crystal	space group	system	functional	average volume per atom [A^3/atom]
PbS$_3$	P2$_1$/m	-	rev-vdW-DF2	25.3
TlSe-type InGaSe$_2$	I4/mcm	started as P4/ncc	WC	25.4
AlNi$_2$Cu$_5$	C2/m	at 10 GPa	EAM (force field)	11.2
MoWCo$_4$Ni$_2$	Cmmm	-	r2SCAN+rVV10	11.3
Ba$_3$In$_4$O$_9$	R32	-	SevenNet-l3i5 (machine-learned potential)	16.1
Pt$_2$Ni$_3$Al$_5$	P2/m	+2.4% uniaxial strain along [001]	PET-OMat-S (machine-learned potential)	13.2
Cu$_2$AuIn	P4/mmm	-	SCAN+rVV10	14.9
Ag$_2$CdSnSe$_3$Te	Amm2	-	PET-OMat-S (machine-learned potential)	30.5
Ta$_4$Al$_2$CN	P312	-	GGA-PBEsol	13.9
Al3CoNi	P3m1	-	LDA	13.1
BaCaZnBi$_2$	Cmc2$_1$	-	GGA-PBEsol	32.1
CoPd$_7$Si$_2$	I4/mmm	-	r²SCAN	14.9